| Compound | Case | Functional | Remark | Result |
|---|---|---|---|---|
| AlCl3/β-Mo2N(001) (clean surface) | non-dissociative adsorption, θ = 0.69 nm⁻² | rev-vdW-DF2 | the same calculation in r2SCAN+rVV10 missed its lab check; the surface is metastable, as it has a lower form | E_ads (vs. ½ Al2Cl6) -2.34 eV |
| gaseous W(OMe)2 | name: dimethoxotungsten | binary-encounter-Bethe (BEB) theory on Hartree-Fock orbitals with an ωB97M-V threshold | not checked against measurements; Hartree-Fock's electronic state may differ from DFT's; a ground state's spin is unsure | 50 eV total electron ionisation (EI) cross-section 13.0 Å²; 70 eV total electron ionisation (EI) cross-section 13.8 Å²; 100 eV total electron ionisation (EI) cross-section 13.5 Å²; 200 eV total electron ionisation (EI) cross-section 10.9 Å²; 500 eV total electron ionisation (EI) cross-section 6.55 Å²; 1000 eV total electron ionisation (EI) cross-section 4.01 Å² |
| amorphous SiOₓ with x = 1.75 (modelled as Si40O70) | one H2 molecule | PBE0-D3(BJ) on r2SCAN+rVV10 geometries | not checked against measurements; the glass is a bond-switching model | energy of solution at the energetically preferred site (w.r.t. the free gas, negative means bound, median of 5 model cells) -0.16 eV |
| a free-standing (100) film of 12 cation layers cut from rock salt (Fm-3m) AlN | bare | PBEsol on r2SCAN+rVV10 geometries | not checked against measurements | γ_surf (mean of both faces) 1.51 J m-2; energy relative to bulk wurtzite (P63mc) 334.6 meV per cation; energy of the crystal that it was cut from relative to the bulk wurtzite (P63mc) phase 207.2 meV per cation; size of the vacuum-level shift from one face to the other 0.00 eV |
| amorphous Si3N4 with 4.3 NH2/nm² and 4.3 NH/nm² | band of the Si-N stretch of NH bonded to two Si (mixed with the rock of NH2 bonded to Si; bend of NH bonded to two Si; one mode per cell), 1.2 nm² supercell | r2SCAN+rVV10 | one small patch, and a learned potential made the glass; less sure, as it couples to atoms that were held | contribution of the assigned motion to the band 27 % |
| elementary step CH3OH* + * → CH3O* + H* on NiSi2(111) with Si termination | - | optB88-vdW//rev-vdW-DF2 | the same calculation in rev-vdW-DF2 missed its lab check | Ea from the adsorbed reactant 0.41 eV; apparent activation barrier, referenced to the gas-phase reactant -0.08 eV |
| the reaction AlHBr2* → AlBr2* + H* on Al/Sc-terminated Al3Sc(111) | - | harmonic transition-state theory on optB88-vdW//rev-vdW-DF2 | the same calculation in rev-vdW-DF2 missed its lab check on barriers | log10 kf(200 °C) in s⁻¹ 10.5; log10 kf(300 °C) in s⁻¹ 10.8; log10 kf(400 °C) in s⁻¹ 11.0; log10 of the backward rate constant in site⁻¹ s⁻¹ at 300 °C and unit coverages 9.1; log10 of the fraction of gas-phase collisions with the surface that lead to reaction at 300 °C 0.0 |
| surface reaction BH(ads) → B(ads) + H(ads) on Mo(110) | - | optB88-vdW//rev-vdW-DF2 | the same calculation in rev-vdW-DF2 missed its lab check | Ea from the adsorbed reactant 0.47 eV |